Experimentally, unstrained Sb2Te3 (R-3m) has a band gap of 0.3 eV (300 K).
Q: What does HSE06+D3(BJ) give for rhombohedral antimony telluride (-1.6% [1-100] uniaxial strain) (remark: doubtful: the gap is so narrow that the bands may be crossed or inverted)?
A: The computed band gap is 0.11 eV.

Q: What does r2SCAN give for Ag3KSe4Zr [P-43m, No. 215]?
A: The E_form is -0.86 eV per atom.

Task: estimate the PBEsol result for Tl3SbS3 [Cm].
Answer: min. optical phonon freq. at Γ (imag. as negative) -30.04 cm^-1

Task: estimate the r2SCAN+D4 result for F2Rb [I4/mmm, No. 139] (+1% [100] uniaxial strain).
Answer: density of states within about 0.2 eV of the Fermi energy 1.356 states/eV per atom, average Fermi velocity 1.281 10⁵ m/s, strain energy 0.130 meV atom⁻¹ and applied uniaxial stress (σ > 0 for tension) 0.266 GPa